Calculated properties

## HfAl in #63, Alᵢ
LAK + defect scattering theory results
remark: not checked against measurements; another form has nearly the same energy
Δρ0,avg/c in the dilute limit: 22.8 μΩ cm per at.%

## H₂O* + I* -> HI* + OH* on Al/Co-terminated CoAl (110)
optB88-vdW//rev-vdW-DF2 results
remark: the same calculation in rev-vdW-DF2 missed its lab check
ETS − EIS, with the reactants adsorbed separately as the initial state: 1.33 eV

## gas-phase reaction BH2Et → BH2 + Et
ωB97M-V//PBE0-D3(BJ) results
remark: not checked against measurements
BDE_298: 433.9 kJ mol⁻¹
Gibbs free energy change of the reaction at 298 K and 1 bar: 384 kJ mol⁻¹
Gibbs free energy change of the reaction at 500 K and 1 bar: 349 kJ mol⁻¹
Gibbs free energy change of the reaction at 700 K and 1 bar: 315 kJ mol⁻¹

## α-quartz silicon(IV) oxide in #154, Br(O), most stable configuration of each charge state
HSE results
remark: not checked against measurements
hydrostatic strain-induced shift in formation energy for charge state q = +1 at ΔV/V = -1.5%, with EF at the valence band maximum: 69 meV
hydrostatic strain-induced shift in formation energy for charge state q = +1 at ΔV/V = +1.5%, with EF at the valence band maximum: -61 meV
ΔE_form (-2% biaxial strain, (001) plane, q = +1, EF at VBM): 168 meV
ΔE_form (+2% biaxial strain, (001) plane, q = +1, EF at VBM): -130 meV
formation energy at -1% strain under [100] uniaxial stress relative to the unstrained crystal, charge state +1, energetically most favourable orientation, Fermi level at the valence band maximum: 22 meV
formation energy at +1% strain under [100] uniaxial stress relative to the unstrained crystal, charge state +1, energetically most favourable orientation, Fermi level at the valence band maximum: -54 meV

## In-Ga-Zn oxide (amorphous, 2:1:3 metal atomic ratio), O atom (bonded to 1 In and 3 Zn; 2.84 Å from the defect) at an O vacancy (charge +2; the missing O was bonded to 1 In, 1 Ga and 2 Zn; nearest metals Zn at 1.8 Å, In at 2.1 Å, Zn at 2.5 Å, Ga at 2.7 Å and Zn at 3.1 Å)
r²SCAN results
remark: not checked against measurements; a learned potential made the glass; includes a lasting rearrangement of the glass; without the cell's charged background, about 0.2 eV higher per unit of positive charge; with the core hole its sign may differ
initial-state O 1s core-level binding energy shift relative to the O average in the defect-free film: 0.72 eV
change in the atom's initial-state O 1s binding energy on introducing the defect: 0.43 eV

## amorphous InGaZnO4 (cooled at 270 K/ps), Zn atom (neighbours O at 1.95, 2.01 and 2.08 Å; H at 1.64 Å; nearest metal Zn at 3.01 Å; 1.64 Å from the defect) at interstitial H (charge -1; as H on metal; nearest metals Zn at 1.6 Å, Zn at 1.8 Å, In at 2.7 Å, Zn at 3.2 Å and Zn at 3.6 Å)
r²SCAN results
remark: not checked against measurements; a learned potential made the glass; the structure isn't a minimum in HSE06; usually not the lowest form at this charge; without the cell's charged background, about 0.2 eV higher per unit of positive charge; with the core hole its sign may differ
initial-state Zn 1s core-level binding energy shift relative to the Zn average in the defect-free film: 0.23 eV
change in the atom's initial-state Zn 1s binding energy on introducing the defect: 0.24 eV

## the reaction SiHF2* → SiF2* + H* on Si-terminated NiSi2(111)
rev-vdW-DF2 results
remark: not checked against measurements
reaction energy with each species adsorbed separately: 0.22 eV

## 4H-carborundum, Pt(Si), polytype 4H, site Si_h, q = +2, N_def = 1E20 cm^-3, carrier scattering excluded
HSE06 (partly with r2SCAN force constants) + T-matrix and Boltzmann transport results
remark: the same calculation in r2SCAN missed its lab check on dopants that give free carriers; the defect's scattering is probably a little low; from a small supercell, whose images affect the defect strongly
mean defect scattering rate of 2 THz phonons: 6.2 ns⁻¹
mean defect scattering rate of 3 THz phonons: 330 ns⁻¹
mean defect scattering rate of 4 THz phonons: 300 ns⁻¹
mean defect scattering rate of 6 THz phonons: 59 ns⁻¹
mean defect scattering rate of 8 THz phonons: 63 ns⁻¹
mean defect scattering rate of 12 THz phonons: 97 ns⁻¹

## 1T-SnS₂ monolayer, free-standing, with one top-side S point vacancy and one Pd atom
rev-vdW-DF2 on r2SCAN+rVV10 geometries results
remark: not checked against measurements; from below, a trap on the path costs more to leave
activation energy for passing through the sheet from above, starting from the landing site: 1.32 eV
ΔE‡ for upward passage through the sheet, relative to the landing site on the lower face: 1.35 eV

## monoclinic ZrO2 in P21/c, N on O's site, charge -1, at a 4-fold site of O, C1 symmetry
HSE06 at r2SCAN's lattice results
average distance between the defect N atom and 4 neighboring Zr atoms: 2.152 Å

## bare Cu(100) surface, ordered monolayer of the carboxylic acid C19H38O2 (R-COOH → RCOO* + ½ H2, R = octadecyl), packing density 5.26 molecules/nm², 2 per supercell
rev-vdW-DF2 results
remark: this kind of calculation missed its lab check
adlayer thickness from the outermost atom of the uncoated surface to that of the adsorbates, disregarding hydrogen: 22.6 Å

## Al2O3 on 4H-SiC(0001), Al atom (bonded to 4 O at 1.81 to 2.27 Å, 2 C at 2.12 to 2.33 Å and 1 Si at 2.49 Å; 2.3 Å from the defect's centre; 0.8 Å into the amorphous Al2O3 from the interface at the C face (000-1) of 4H-SiC) at a C dangling bond (backed by three Si) (charge -1; 0.9 Å into the 4H-SiC from the interface at the C face (000-1) of 4H-SiC) in a stack
PBEsol ΔSCF on HSE06 geometries results
remark: atoms' shifts narrowly missed their lab check; one small model of the interface; the frozen core made Al's shifts 12% off in test molecules
Al 2p XPS peak shift toward higher binding energy from the average position inside the amorphous Al₂O₃ before the defect is introduced: -1.15 eV
initial-state part of ΔEB(Al 2p) w.r.t. the mean EB of interior sites in amorphous Al₂O₃ with the defect absent: -0.43 eV
final-state contribution to the Al 2p core-level shift relative to the mean line inside defect-free amorphous Al₂O₃: -0.72 eV

## H_i point defect near the interface of a-Al₂O₃ on a-InGaZnO₄, z = 1.7 Å into a-InGaZnO₄ (z = 0 at interface 2), nearest bonded atoms 1 O at q = +1 and 1 In at q = -1
r²SCAN results
remark: one site in one model; one charge is only metastable; the glass itself may hold the carrier; the same calculation in HSE06 missed its lab check
Et − Ev (+1/-1), a-InGaZnO₄: 2.39 eV

## surface reaction CH₃C(CH₃)O_ads → CH₃C(CH₂)O_ads + H_ads on single-crystal Mo(110)
harmonic transition-state theory on RPBE//rev-vdW-DF2 results
base-10 logarithm of the forward reaction rate constant in s⁻¹ at 200 °C: 8.6
base-10 logarithm of the forward reaction rate constant in s⁻¹ at 300 °C: 9.4
base-10 logarithm of the forward reaction rate constant in s⁻¹ at 400 °C: 9.9
log₁₀(k_−1/s⁻¹), reverse step, per site with θ = 1 for each reacting adsorbate, T = 300 °C: 3.8
log10 of the fraction of gas-phase collisions with the surface that lead to reaction at 300 °C: -3.1

## aqueous Si(OH)₃-OSiH₃ + HF reaction (Si–O cleavage, SiO₂ cluster model), no further explicit waters, etchant at 1 mol/L, associative path
DLPNO-CCSD(T)/CBS//B3LYP-D4 plus ωB97M-V/SMD solvation results
remark: this method missed its lab check; the change with temperature is unreliable
base-10 logarithm of the per-bond Eyring rate in s⁻¹ at 80 °C and an etchant concentration of 1 mol L⁻¹: -4.1

## reaction Ru(tmm)(CO)3* → Ru(CH2C(CH)CH2)(CO)3* + H* on Al-terminated RuAl(100) precovered with 1.9 tmm per nm², 1.61 nm² cell, tmm: trimethylenemethane
harmonic transition-state theory on rev-vdW-DF2 results
remark: this method missed its lab check on clean surfaces' barriers; may be too fast, as any rise to the separated fragments isn't counted
base-10 logarithm of the forward reaction rate constant in s⁻¹ at 200 °C: 2.5
base-10 logarithm of the forward reaction rate constant in s⁻¹ at 300 °C: 4.4
base-10 logarithm of the forward reaction rate constant in s⁻¹ at 400 °C: 5.7

## anatase TiO2 with 1 Zn for Ti and 1 interstitial Zn in 8 formula units, lowest arrangement found, stress-free, space group P1, the ideal anatase cell's axes a ≤ b, single domain at 0 K and fixed strain
LDA results
remark: the same calculation in r2SCAN+rVV10 missed its lab check; the cell is polar, so this may be a frozen ferroelectric's response
smallest principal static dielectric constant εs,min: 24.6
middle principal value of the diagonalised static permittivity tensor: 46.1
ε_static (largest eigenvalue): 59.1

## ZnO (P63mc) with Sr on 6.25% of the Zn sites (2.6×10²¹ cm⁻³), periodic array of neutral dopants, at the undoped r2SCAN lattice, no spin-orbit coupling
r²SCAN results
remark: the same calculation in HSE06 missed its lab check
calculated Eg(doped) − Eg(undoped), taken between host-like band edges: 0.110 eV

## the reaction SiCl3* → SiCl2* + Cl* on Ni-terminated δ-Ni2Si(100) (axes b < a < c)
rev-vdW-DF2 results
remark: not checked against measurements
reaction energy with each species adsorbed separately: -0.22 eV

## Hf₀.₅Zr₀.₅O₂:Ce (Pca2₁, Ce on 6.25% of cation sites), (001) film, -2% biaxial strain, one Hf₁₅Zr₁₅Ce₂O₆₄ SQS
LDA results
remark: not checked against measurements
calculated energy gap (counting any defect levels): 2.23 eV

## aluminium nitride, Alᵢ, charge +2, spin 1/2, about C3v symmetry, nucleus: Al with 3 N at 1.83 Å and 6 Al at 2.41 Å, part of the defect and with the most spin
HSE results
remark: this charge is never the stable one
²⁷Al quadrupolar coupling constant: -6.57 MHz
nuclear quadrupole coupling asymmetry η: 0.00
Voronoi atomic spin population ρ: 0.378 electrons
s-orbital spin population in the atom's PAW sphere: 0.110 electrons
p-orbital spin population in the atom's PAW sphere: 0.125 electrons
integrated d spin density inside the atomic PAW sphere: 0.012 electrons

## freestanding (10-10)-oriented film of wurtzite ZnO (P63mc, 6 cation layers thick), 2×1 lateral supercell (A = 34 Å²), top and bottom surfaces each carrying 5 H₂O
one-shot HSE06 on r2SCAN+rVV10 orbitals and geometries results
remark: not checked against measurements; some molecules are loosely bound and turn easily; sensitive to the arrangement of H
ionization energy shift with respect to the bare film (referenced to the bulk band edge, average of both faces): 0.07 eV

## Ti(NMe2)4 adsorbed on Si0.5Ge0.5(100)-(2×1), with one H on each dimer atom, undissociated, 0.82 molecules/nm²
RPBE-D3//r2SCAN+rVV10 results
remark: not checked against measurements; one random arrangement of the alloy
adsorption energy (negative if bound): -0.63 eV

## transition state of the gas-phase ligand exchange Pt(MeCp)(CH3)3 + SiH2Cl2 → Pt(MeCp)(CH3)2Cl + SiH2ClCH3, via the spin-singlet route
ωB97X-D3(BJ) results
unsigned imaginary frequency νi: 113 cm⁻¹
sum of Hirshfeld charges on the atoms of the first reactant: 0.57 e

## aqueous conversion of [Ce(H2PO4)(H2O)7]²⁺ (square antiprismatic, doublet, ligand bound by 1 phosphoryl O, protonated at phosphoryl O ×2) to [Ce(H2PO4)(H2O)6]²⁺ (capped trigonal prismatic, doublet, ligand bound by 1 phosphoryl O, protonated at phosphoryl O ×2), balanced by liquid water; ligand, in any protonation state: phosphate
LC-ωPBE-D3(BJ)/SMD//B3LYP-D4 with no outer waters results
remark: not checked against measurements
ΔG⦵ at 25 °C: -1.3 kJ mol⁻¹

## H impurity replacing O at the 180° DW on (010) in the polar o-phase (Pca2_1) of HfO₂, defect of charge +1 at the 4-coordinated O site (0.25, 0.25, 0.25) in paraelectric parent coordinates, one per 53 Å² of wall, tetragonal pattern unreversed, polar layers unshifted
r2SCAN on r2SCAN+rVV10 geometries results
remark: not checked against measurements; uncorrected for its images' field, which can attract the wall
defect binding energy at the domain wall, where positive values favour binding: 0.461 eV
absolute energy difference between the two domains: 0.000 eV

## bare W(110) surface, ordered monolayer of the thiol C4H10S (R-SH → RS* + ½ H2, R = butyl), packing density 4.04 molecules/nm², 2 per supercell
optB88-vdW on rev-vdW-DF2 geometries results
remark: not checked against measurements
average reaction energy per adsorbate (uncoated surface and gas as reference, negative = favourable): -2.68 eV

## gaseous InCl2(NC4H8)⁻, doublet, anion of: dichloro(pyrrolidino)indium
ωB97X-D3(BJ) results
ZPE correction: 3.271 eV

## asymmetric (-5 5 -2)/(-1 1 1) grain boundary with 61° misorientation in θ-CuAl₂
GGA-PBEsol results
remark: not checked against measurements; sensitive to the k-points
GBE: 0.24 J/m^2

## gaseous SiHBrI, name: bromoiodosilyl radical
r2SCAN-D4//ωB97X-D3(BJ) results
adiabatic ionisation energy: 7.61 eV

## gas-phase reaction Ru(C2H5)Cp(CO) + C6H5OH → RuH(OC6H5)(C2H5)Cp(CO), second reactant: a molecular model of a phenolic hydroxyl; surface modeled: an oxidised carbon mask, or a resist
PW6B95-D3(BJ)//ωB97X-D3(BJ) results
remark: not checked against measurements; a species has a lower, rearranged form
ΔH_rxn at 298 K: 42.7 kJ mol⁻¹

## clean α-Al₂O₃(0001) slab, surface Al atom (bonded to 3 O, and to I of the adsorbate; 0.3 Å above the adsorbate-free surface's top heavy atom) beside intact adsorbed SiH2I2, adsorbate coverage of 0.73 per nm²
PBEsol ΔSCF on r2SCAN+rVV10 geometries results
remark: its lab check passed, but had no case like this; its calibration, in a metal, may not carry over; at best metastable, as a reacted form is lower
Al 2p3/2 core-electron binding energy (CEBE) from the adsorbate-free substrate's vacuum level on a scale anchored to one measured line: 78.69 eV